## amorphous InGaZnO4, Zn atom (bonded to 5 O; 3.58 Å from the defect) at interstitial H (charge -1; as a hydroxyl; nearest metals Zn at 2.5 Å, Zn at 2.5 Å, Ga at 2.7 Å, In at 2.9 Å and Ga at 3.0 Å)
r2SCAN results
remark: such values missed their lab check; a learned potential made the glass; it may ionize in a larger cell; metals trap two of the electrons, and in HSE06 such forms are almost never as stable as charge +1
⁶⁷Zn quadrupolar coupling constant C_Q: 27.9 MHz
quadrupole asymmetry parameter η: 0.72

## gas-phase reaction Ta(tBu)Cl4 → TaCl4 + tBu
PBE0-D3(BJ) results
Ta-C bond length to the leaving ligand in the reactant: 2.146 angstrom
total WMBO to the leaving ligand: 0.87
relaxed force constant of the breaking bond: 165 N/m
net Bader charge on the leaving group in the reactant: -0.28 e
electronic bond dissociation energy without fragment relaxation: 319 kJ/mol

## vacuum-separated HfO2 (101) slab containing 12 cation planes and constructed from the non-centrosymmetric orthorhombic structure (space group Pca2_1), polar axis c, bare
r2SCAN on r2SCAN+rVV10 geometries results
remark: not checked against measurements; includes the effect of the field from its faces' net charge; it may have no barrier to the lower form; only metastable
slab energy in excess of the bulk crystal divided by the total area of both surfaces: 2.233 J m-2
energy above the bulk monoclinic (P21/c) polymorph: 484.4 meV per cation

## Al at the fcc Rh Σ7 (321)[-111] symmetric tilt GB, one solute atom per 0.81 nm²
r2SCAN results
remark: only its sign was checked against measurements; the host has moments that may be an artifact
change in ideal work of separation per segregant atom, Rice-Wang thermodynamic model, segregant at its most favourable site on either fracture surface (negative if embrittling): -0.28 eV
work of separation with solute minus that without, per area (solute at the most stable site of either fracture surface): -0.06 J m-2

## atomic B on the Al-terminated RuAl(100) surface, 1.4 B atoms/nm², most stable site
rev-vdW-DF2 results
remark: this method missed its lab check on pure metals
adsorption energy for BH3(g) + * → B* + 3/2 H2(g) (negative if exothermic): 0.59 eV

## a-SiO2 with a surface OH coverage of 4.1 per nm², reaction O-H* + HfCp2Me2 → O-Hf(C5H5)Me2* + CpH (HfCp2Me2 = bis(cyclopentadienyl)dimethylhafnium), 1.45 nm² cell, gas at 10 Pa
transition-state theory on r2SCAN+rVV10 results
remark: this method missed its lab check on sticking probabilities; one patch of a glass that a learned potential made; the saddle may be that of another motion; the slab has a lower form; with estimated vibrations
log10 A (s⁻¹), reaction from the adsorbed state, 250 °C: 12.4
base-10 logarithm of the unimolecular rate constant from the adsorbed state in s⁻¹ at 250 °C: -2.3

## amorphous Al2O3 with 7.2 OH per nm², reaction C4H11O3Si* + H* → Si(nBu)(OH)3 at a full inhibitor layer of butyltrihydroxysilane (bound by Si(nBu)(OH)3 + OH* → SiC4H11O3* + H2O; 3.6 per nm²), 1.11 nm² cell
transition-state theory on r2SCAN+rVV10 results
remark: this method missed its lab check on layers' densities and losses; one patch of a glass that a learned potential made; the slab has a lower form; with estimated vibrations
base-10 logarithm of the per-site net rate in s⁻¹ at 150 °C, assuming no competing reactions: -11.9
base-10 logarithm of the per-site net rate in s⁻¹ at 250 °C, assuming no competing reactions: -6.0
base-10 logarithm of the per-site net rate in s⁻¹ at 350 °C, assuming no competing reactions: -1.9
base-10 logarithm of the per-site net rate in s⁻¹ at 450 °C, assuming no competing reactions: 0.9

## amorphous phase of In-Ga-Zn-O with 4:2:3 cation stoichiometry, O atom (bonded to 3 In and 1 Zn; 3.24 Å from the defect) at interstitial H (charge -1; as H on metal; nearest metals In at 1.9 Å, In at 1.9 Å, Ga at 2.8 Å, Ga at 2.9 Å and In at 3.2 Å)
LAK on r2SCAN geometries results
remark: such values missed their lab check; a learned potential made the glass; usually not the lowest form at this charge
¹⁷O QCC (C_Q): 3.88 MHz

## amorphous phase of In-Ga-Zn-O with 2:1:2 cation stoichiometry, O atom (of a hydroxyl; neighbours In at 2.21 Å (which has 6 O), In at 2.32 Å (6 O), In at 2.34 Å (5 O); H at 0.993 Å; 0.99 Å from the defect) at interstitial H (charge +1; as a hydroxyl; nearest metals In at 2.5 Å, Ga at 2.7 Å, In at 2.7 Å, In at 2.9 Å and Ga at 2.9 Å), 1 eV broadening, energy scale calibrated to ZnO's measured peak
r2SCAN with a full core hole results
remark: such values missed their lab check; a learned potential made the glass
O K-edge absorption onset at a cross section of 0.25 Mb: 533.27 eV
E_centroid (O K-edge XAS, 528–548 eV): 539.09 eV
location of the 1st of 2 maxima in the O K-edge absorption cross-section: 534.7 eV
O K-edge XAS peak position (peak 2 of 2): 538.6 eV

## Cl_W substitutional defect at the coincidence-site interface of tetragonal-phase WSi2(110) and Ti-terminated TiN(111), substituting for W 0.4 Å from the interface plane, one solute atom per 0.71 nm², matched at 4:9 surface cells, rotated by 0.2°, TiN strained by 1.2% and 0.4%
r2SCAN results
remark: not checked against measurements; an idealized interface, with no sites tried inside the TiN; the solute relaxes over 1 Å off that site
bulk-to-segregation-site energy difference for the solute, substitutional in bulk WSi2 as reference (negative = exothermic segregation): -1.89 eV

## near-interface Si dangling bond with two C and one N back-bonds at nitrided SiO2 on 4H-SiC(11-20), 0.7 Å into the 4H-SiC from interface 2
HSE06 results
remark: one site in one model; this method failed its lab check
Et − Ev (+1/0), 4H-SiC: 1.41 eV
ε(+1/0) relative to the conduction band minimum of 4H-SiC, measured downward: 1.73 eV
defect level (+1/0) above EV of a-SiO2: 4.00 eV
(+1/0) charge transition level below the CBM of amorphous SiO2: 3.47 eV
Et − Ev (0/-1), 4H-SiC: 2.77 eV
ε(0/-1) relative to the conduction band minimum of 4H-SiC, measured downward: 0.37 eV

## thermal ALD Ru on Ru(0001), pulse sequence RuO4 → CH3CH2I → H2, doses: 10 Pa for 2 s then 100 Pa for 10 s then 100 Pa for 10 s, with 5 s purges
a mean-field microkinetic model on optB88-vdW//rev-vdW-DF2 (worse than guessing on published processes) results
remark: this model missed its lab check; self-limited growth
net growth per cycle of ruthenium at a deposition temperature of 200 °C: 1.8 atoms/nm²
net growth per cycle of ruthenium at a deposition temperature of 300 °C: 2.5 atoms/nm²
net growth per cycle of ruthenium at a deposition temperature of 400 °C: 2.7 atoms/nm²

## H(ads) on HfN(100), Hf/N-terminated
optB88-vdW//rev-vdW-DF2 results
remark: the same calculation in rev-vdW-DF2 missed its lab check; the program warned about an electronic state
formation energy with H2(g) as the reference state: -0.45 eV

## organosilicate glass (SiCOH) with one methyl group to three Si (modelled as Si30C10O55H30), reaction Si-O + HCl → Si-Cl + H-O of one molecule with one Si-O bond, at one 1.62 Å bond picked as typical, with the attacked Si bonded to 4 O, and the leaving O to 2 Si at an angle of 132° to the bond
rev-vdW-DF2 on r2SCAN+rVV10 geometries results
remark: barely checked against measurements; the glass is a bond-switching model; probably about 0.2 eV too low, to judge by coupled cluster on molecules; the highest of 2 saddles
ΔE‡ (relative to the separated gas molecule and glass): 1.41 eV
transition-state energy above the molecule's lowest state beside the bond: 1.72 eV

## gas-phase dissociative ionization e⁻ + RuCp(CO) → RuCp⁺ + CO + 2 e⁻
B2GP-PLYP-D3(BJ)//ωB97X-D3(BJ) results
remark: not checked against measurements
0 K thermochemical threshold energy: 8.08 eV

## polar orthorhombic (Pca21) Hf0.5Zr0.5O2 with La on 6.25% of the cation sites and compensating vacancies on 1.56% of the O sites, clamped to the polar phase's (001) plane at -1% biaxial strain, in its own lowest orientation, one quasi-random Hf15Zr15La2O63 cell
r2SCAN+rVV10 results
remark: not checked against measurements
short lattice constant of the pseudocubic cell: 5.015 angstrom
intermediate pseudocubic lattice parameter: 5.143 angstrom
longest pseudocubic lattice parameter: 5.228 angstrom

## Si–O cleavage reaction Si(CH3)3–OSiH3 + HF + H3PO4 in water (cluster model of low-k OSG), 3 further explicit waters, etchant at 1 mol/L, its parts already together, direct path with no adduct
LC-ωPBE-D3(BJ)/SMD//B3LYP-D4 results
remark: this method missed its lab check; the change with temperature is unreliable
base-10 logarithm of the per-bond Eyring rate in s⁻¹ at 80 °C and a pre-associated etchant concentration of 1 mol L⁻¹: -3.5
base-10 logarithm of the per-bond Eyring rate in s⁻¹ at 160 °C and a pre-associated etchant concentration of 1 mol L⁻¹: -2.4

## a-Ta2O5 with a surface OH coverage of 4.7 per nm², reaction [C2H5O]* + Ru(EtCp)2 → EtCp* + [C2H5O]Ru(EtCp) (Ru(EtCp)2 = bis(ethylcyclopentadienyl)ruthenium) at a full inhibitor layer of ethanol (bound by EtOH + OH* → C2H5O* + H2O; 4.7 per nm²), less one molecule per cell,, 1.27 nm² cell
HSE06-D3(BJ)//r2SCAN+rVV10 results
remark: not checked against measurements; one patch of a glass that a learned potential made; the slab has a lower form
ΔEr for non-interacting reactants going to non-interacting products: 2.63 eV

## antipolar o-HfO2 (Pbca) doped with 12.5 cat.% Y and with F on 6.25% of the anion sites, stress-free, one quasi-random Hf28Y4O60F4 cell
HSE06 on r2SCAN+rVV10 geometries results
remark: not checked against measurements
E − E_Pca2_1: -11.2 meV per formula unit

## gas-phase ion-pair formation e⁻ + AlH3(PMe3) → AlH2(PMe3)⁺ + H⁻ + e⁻
r2SCAN-D4//ωB97X-D3(BJ) results
remark: not checked against measurements
0 K thermochemical threshold energy: 8.15 eV

## bare NiSi(010), in the setting Pnma, whose b is the shortest axis, surface Ni atom (bonded to 5 Si, and to Al of the adsorbate; 0.1 Å below the adsorbate-free surface's top heavy atom) beside reacted AlEt3 (split into C4H10Al (on Ni) and C2H5 (on Si)), coverage 0.89 per nm²
RPBE ΔSCF on r2SCAN+rVV10 geometries results
remark: its lab check passed, but had no case like this; the thin slab distorts; the surface is metastable, as it has a lower form; its calibration, in a metal, may not carry over; other products may be lower
binding energy Eb of the nickel 2p3/2 level with respect to the Fermi energy after calibration to one experimental line: 853.15 eV

## W (No. 229), substitutional S (W site) at the 1/2⟨111⟩ dislocation of edge character, Burgers vector 1/2⟨111⟩, line along ⟨112⟩, glide plane (110), one defect per 7.7 Å of line
r2SCAN on PBEsol geometries results
remark: this method missed its lab check
binding energy to the dislocation (positive = attractive): 2.49 eV

## amorphous ternary oxide containing indium and zinc in a mole ratio of 2 to 1, Zn atom (bonded to 4 O; 3.78 Å from the defect) at interstitial H (charge +1; as a hydroxyl; nearest metals In at 2.6 Å, In at 2.6 Å, Zn at 2.7 Å, Zn at 2.8 Å and Zn at 3.0 Å)
HSE06 on r2SCAN geometries results
remark: such values missed their lab check; a learned potential made the glass; includes a lasting rearrangement of the glass; the sign means little, as η is near 1
⁶⁷Zn quadrupolar coupling constant C_Q: -15.7 MHz

## bare AlN (10-10) substrate, Si atom (in SiH3; bonded to 3 H, and to N of the surface) of reacted SiH4 (split into SiH3 (on N) and H (on Al)), coverage 1.08 per nm²
r2SCAN ΔSCF on r2SCAN+rVV10 geometries results
remark: not checked against measurements; other products may be lower
Si 2p3/2 CLS relative to Si coordinated to 4 H in an isolated SiH4 molecule: -0.80 eV
initial-state term of ΔEB(Si 2p3/2) relative to Si attached to 4 H in SiH4 gas: 1.05 eV
electronic relaxation part of the silicon 2p3/2 XPS shift, referenced to Si attached to 4 H in SiH4 vapour: -1.85 eV

## ceria (CeO2), Sb-on-Ce substitution (SbCe), with the pure elements as reservoirs
HSE06 results
remark: a hybrid suits this metal reservoir poorly; not checked against measurements
ΔHf (EF = E_VBM + Eg/2): 7.53 eV
q minimizing the formation energy E_f(q) at EF = Eg/2 above the VBM: 1 e
formation energy in the +1 charge state with the Fermi level at the valence band maximum: 5.71 eV

## BHCl2 adsorbate on Mo(321)
rev-vdW-DF2 results
remark: some starts fell apart, so it may be short-lived
shortest Cl–Mo bond length between adsorbate and surface: 2.51 angstrom
shortest B–Mo bond length between adsorbate and surface: 2.33 angstrom
shortest H–Mo bond length between adsorbate and surface: 2.00 angstrom
d_max(Cl-B) within the adsorbate: 1.98 angstrom
intra-adsorbate B–H bond length: 1.27 angstrom

## the reaction Ti(CH3CH(CH2)CH3)F3* → Ti(CH3C(CH2)CH3)F3* + H* on Al-terminated Al3Ti(110)
r2SCAN+rVV10//rev-vdW-DF2 results
remark: the same calculation in rev-vdW-DF2 missed its lab check; the barrier may be too low, as DFT didn't follow the whole path; the top lies below the separated reactants or products
activation energy (Ea) relative to the adsorbed reactant state: 0.52 eV

## gas-phase dissociation CoCl2(PMe3) → CoCl2 + PMe3
B2GP-PLYP-D3(BJ)//ωB97X-D3(BJ) results
remark: not checked against measurements
bond cleavage energy at 0 K: 1.37 eV

## glassy Al2SiO5, one triplet O2 molecule, at one cell's lowest site, centred 2.53 Å from the nearest atom of the undisturbed glass, closest contact O to O 2.70 Å
rev-vdW-DF2 on r2SCAN+rVV10 geometries results
remark: not checked against measurements; a learned potential made the glass; the search can miss sites where the gas takes an electron or reacts
insertion energy (from the gas phase, negative when bound): 0.04 eV

## C (No. 227), pair made of an Al substitutional and an O substitutional (AlC–OC), in its lowest form at each charge
HSE06 results
lowest eigenvalue of the elastic dipole tensor in charge state -1, with the Fermi level at the VBM (positive for lattice expansion): 10.4 eV
elastic dipole P_mid (intermediate eigenvalue, positive for outward expansion of the crystal), charge -1, EF = VBM: 28.3 eV
largest elastic dipole eigenvalue at charge -1, Fermi energy at the valence-band maximum (positive if the lattice expands): 60.0 eV

## TaN (No. 187), Cu solute, rich limits set by the pure elements or spontaneous vacancies, ignoring other compounds
optB86b-vdW on r2SCAN geometries results
remark: the same calculation in r2SCAN missed its lab check; may not be converged with the cell's size; this route is in doubt
equilibrium activation energy for diffusion by the N vacancy mechanism, relative to its most stable site (Ta-rich limit): 6.66 eV
equilibrium activation energy Q for diffusion via N vacancies in the N-rich limit, measured from its lowest-energy site: 14.67 eV

## vapor-phase oxidative addition (OA) step RhCl(PF3)2 + CH3OH → RhH(CH3O)Cl(PF3)2
ωB97X-D3(BJ) results
remark: a species has a lower, rearranged form
O–H distance in the product (broken bond): 2.87 angstrom
Mayer bond order between the formerly bonded O and H atoms in the product: 0.03
length of the newly formed Rh–O bond in the product: 1.95 angstrom
BO_Mayer(Rh–O) of the new bond in the product: 0.69
length of the newly formed Rh–H bond in the product: 1.51 angstrom
BO_Mayer(Rh–H) of the new bond in the product: 0.90